First-principles data

| Crystal | System | Method | Surface energy σ [J m⁻²] |
|---|---|---|---|
| rock-salt ZrAs | (100) face, ZrAs-terminated, with ZrAs beneath | DFT-r2SCAN | 0.66 |